Simulation summary

Formula  Space group  measured  Method  Formation energy [eV per atom]
Nb3P6TeO24  R3  -  r2SCAN meta-GGA  -2.4
FeP3O9  #19  -  r2SCAN+U  -2.3
Cu2CoSe4  #12  -  r2SCAN meta-GGA  -0.1
Ti3NiGa2C  Fd-3m  -  r2SCAN meta-GGA  -0.8
Ba3Ga2GeSi  #44  -  r2SCAN meta-GGA  -0.6
Nb2O5  #2  Nb2O5 (phase not stated): formation enthalpy = -1900.8 kJ/mol (298 K)  r2SCAN meta-GGA  -2.9
TlYSn2Br8  #10  -  r2SCAN+rVV10  -1.2
Na3Y(BO3)2  #14  -  r2SCAN meta-GGA  -2.7
Mg5Sb3  #8  -  r2SCAN+rVV10  -0.3
ZnSbN  #8  -  r2SCAN+rVV10  0.1
Rb2LiYbF6  #225  -  r2SCAN meta-GGA  -3.5
Ba2YInO5  #36  -  r2SCAN meta-GGA  -2.8
Ca8Rh3Pd2  #65  -  r2SCAN meta-GGA  -0.4
YZr2Ag  #99  -  r2SCAN meta-GGA  -0.1
YTaON2  Pnma  -  r2SCAN meta-GGA  -2.2
ScHfCuGa  F-43m  -  r2SCAN meta-GGA  -0.4
NiCrN2  #122  -  r2SCAN meta-GGA  -0.3
FeRuRh3  P21/m  -  r2SCAN meta-GGA  0.0
TiPd8Sb2  #71  -  r2SCAN meta-GGA  -0.5
YNiRuB2  #119  -  r2SCAN meta-GGA  -0.6
Sr3AsN  Pnma  -  r2SCAN+rVV10  -1.1
NpTaO5  #15  -  r2SCAN meta-GGA  -3.2
Sc8P3OS4  #166  -  r2SCAN meta-GGA  -2.1
RuZn3  #139  -  r2SCAN meta-GGA  -0.2